First-principles data

crystal, case, functional, remark, result
a free-standing (001) film of 6 cation layers cut from polar orthorhombic (Pca21) Hf0.5Zr0.5O2, "polar axis c, Hf and Zr in alternate planes, with 1 × (F⁻ added on the positive face and H⁺ added on the negative face) per 26 Å² cell", PBEsol on r2SCAN+rVV10 geometries, not checked against measurements, "surface energy per unit area (mean of both faces, relative to the crystal and free HF at 0 K) 1.13 J m⁻²; relative energy (references: bulk monoclinic P21/c and free HF, 0 K) 366.2 meV per cation; E(parent bulk) − E(monoclinic P21/c bulk) 55.8 meV per cation"
the Σ15 (5-12)[11-2] symmetric tilt grain boundary in fluorite NiSi2, -, RPBE, not checked against measurements, separation work 1.56 J m⁻²
fluorinated (1̄11)-oriented slab of monoclinic HfO₂ with 18.3 × 10¹⁴ fluorine atoms per cm², "reaction Hf* + F* + CH4(g) → Hf(CH3)* + HF(g) at a top Hf atom (originally bonded to already come out onto the surface, 6.3 Å from its site, and has 6 F), reconstructed surface, 1.31 nm² cell", RPBE//r2SCAN+rVV10, "not checked against measurements; the surface has many rebuilt forms, and lower ones may exist; the surface is metastable, as it has a lower form", reaction energy ΔE for taking up the ligand 2.32 eV
zinc blende GaN, σ = 0, DFT (PBEsol), -, cell length a 4.498 Å
pair of neutral La and Pt atoms in vacuum, "lowest state found, E(AB) − E(A) − E(B)", scalar-relativistic Hartree-Fock, not checked against measurements, potential energy of interaction with the atoms 0.9 Å apart 550.2 eV; potential energy of interaction with the atoms 1 Å apart 340.8 eV; potential energy of interaction with the atoms 1.1 Å apart 211.7 eV
amorphous In-Ga-Zn oxide (In:Ga:Zn = 1:1:2), "O atom (neighbours Zn at 1.87 Å (which has 4 O), Zn at 1.92 Å (4 O), In at 2.12 Å (5 O); 3.22 Å from the defect) at an O vacancy (charge +2; the missing O was bonded to 1 In, 1 Ga and 2 Zn; nearest metals Zn at 2.4 Å, Zn at 2.4 Å, Ga at 2.6 Å, Zn at 3.3 Å and Ga at 3.4 Å), 1 eV broadening, energy scale calibrated to ZnO's measured peak", r2SCAN with half a core hole, such values missed their lab check; a learned potential made the glass; includes a lasting rearrangement of the glass, oxygen K-edge XAS onset (0.25 Mb cross-section threshold) 530.98 eV; centroid energy of the O K-edge absorption spectrum between 528 and 548 eV 538.46 eV; oxygen K-edge absorption peak energy (1st of 3 peaks) 534.5 eV; hν at the 2nd of 3 O K-edge absorption maxima 537.0 eV; O K-edge XAS peak energy E_peak (3rd of 3) 539.4 eV
Ru, cell and coordinates from the r²SCAN meta-GGA, r2SCAN + SOC, -, ⟨vF⟩ 7.47 ×10⁵ m/s
"CF₃COOH on an unpassivated Ge(100) wafer surface, p(2×2) with buckled dimers", "molecular adsorbate, areal density 0.78 nm⁻²", r2SCAN+rVV10, -, E_def(surface) 0.50 eV; adsorbate deformation energy 2.66 eV; ΔE_int of the deformed adsorbate and slab -4.12 eV; Ec^nl contribution to E_ads -0.29 eV
"p(2×1)-O/Mo(110) (0.5 ML, threefold hollow)", "As atom (bonded to 3 H, and to Mo of the surface) of intact adsorbed AsH3, θ = 0.89 nm⁻²", r2SCAN+rVV10, "at best metastable, as a reacted form is lower", "min. As-H bond distance 1.50 Å; longest As–H bond 1.51 Å; As(adsorbate)-Mo(surface) bond distance 2.64 Å; height along the surface normal, measured from the adsorbate-free slab's topmost heavy atom 1.5 Å"
AlAs, "arsenic-site hydrogen, charge-neutral defect, H relaxed from the lattice site to an interstitial-like position next to a vacancy", r2SCAN + T-matrix and Boltzmann transport, this method missed its lab check, defect concentration at which κ_latt(300 K) is 10% below its defect-free value 1.9e+18 per cm³; defect concentration at which κ_latt(300 K) is 50% below its defect-free value 2.5e+19 per cm³
"(3-aminopropyl)triethoxysilane adsorbed on hydroxylated monoclinic ZrO2(-111), with 4.5 bridging OH per nm²", "molecular adsorbate, areal density 0.75 nm⁻²", ωB97M-V//r2SCAN+rVV10, not checked against measurements; a bond of the surface opens, "energy of adsorption, negative when adsorption is favorable -2.23 eV"
gaseous ReCl, name: rhenium monochloride, PBE0-D3(BJ)//ωB97X-D3(BJ), not checked against measurements, negative-ion vertical detachment energy 1.70 eV